HSE06 run on Al₂SrS₂Se₂ [Cccm, No. 66] finished: calculated bandgap energy = 4.36 eV
PBEsol run on PbLa₂CdO₆ [R3, No. 146] finished: calculated bandgap energy = 1.59 eV
HSE06 run on Cu₄HfSc [P4/mmm, No. 123] finished: calculated bandgap energy = 0.00 eV
M06-SX run on 2H-CuYO₂ finished: calculated bandgap energy = 4.33 eV [experiment: CuYO2 (phase not stated): optical gap 3.5 eV]
PBEsol run on Hg₄CdMg₂S₇ [R3m, No. 160], (0001) plane strained biaxially by +1% finished: calculated bandgap energy = 0.15 eV
HSE06 run on Al₂In₃P₃As₂ [Imm2, No. 44], (001) plane strained biaxially by +1% finished: calculated bandgap energy = 1.57 eV
HSE06 run on CaCdPH [R-3m], on the lattice of CaZnPH finished: calculated bandgap energy = 1.11 eV
r²SCAN run on chalcopyrite MgGeP₂, at p = 1.5 GPa finished: calculated bandgap energy = 1.67 eV [experiment: MgGeP2 (sphalerite, F-43m) at ambient pressure: band gap 2.0 eV]
HSE06+D3 run on Al₂Te₂ClBr [Cm, No. 8] finished: calculated bandgap energy = 3.07 eV
HSE06 run on Ag3NbSe4 [P-43m] finished: calculated bandgap energy = 2.23 eV
HSE12s run on ZrSrSeO₆ [P312, No. 149], fixed SrZrTeO₆ cell finished: calculated bandgap energy = 3.76 eV
GLLB-SC run on rocksaline MoMgN₂, uniaxial [112̄0] strain of +0.8% finished: calculated bandgap energy = 1.11 eV
r²SCAN run on VTa₂Ge₆ [C222, No. 21] finished: calculated bandgap energy = 0.00 eV
MN12-SX run on 4H-Ag, (0001) plane strained biaxially by -2% finished: calculated bandgap energy = 0.00 eV [experiment: unstrained Ag (phase not stated): band gap 0 eV (a metal, no gap)]
HSE06 run on RhRuZr₂ [Fm3̄m, No. 225] finished: calculated bandgap energy = 0.00 eV
r²SCAN run on La₄Ba₂SO₇ [R3m, No. 160] finished: calculated bandgap energy = 3.91 eV
r²SCAN+SOC run on Al₃InP₂Sb₂ [Cm, No. 8], +2% (001) biaxial strain, out-of-plane dimension fixed finished: calculated bandgap energy = 1.18 eV
r²SCAN+SOC run on AgRh₂Ca₂ [Immm, No. 71] finished: calculated bandgap energy = 0.00 eV
PBEsol0 run on ZrLa₂SrO₆ [R3̄, No. 148] finished: calculated bandgap energy = 6.10 eV
PBEsol+D3(BJ) run on Sr₂As₂O₂TeSe₂ [C2/m, No. 12] finished: calculated bandgap energy = 0.69 eV
rMS-RPBEl run on Al₄P₃Sb [P3m1, No. 156], fixed Ga₄P₃Sb cell finished: calculated bandgap energy = 0.57 eV
PBEsol+D3(BJ) run on GaGeAs [R3̄m, No. 166] (remark: doubtful: the gap is so narrow that the bands may be crossed or inverted) finished: calculated bandgap energy = 0.04 eV
HSE06 run on KRbCdFCl3 [Imm2] finished: calculated bandgap energy = 4.94 eV
PBEsol run on KZn2GaSe4 [I-4] finished: calculated bandgap energy = 0.50 eV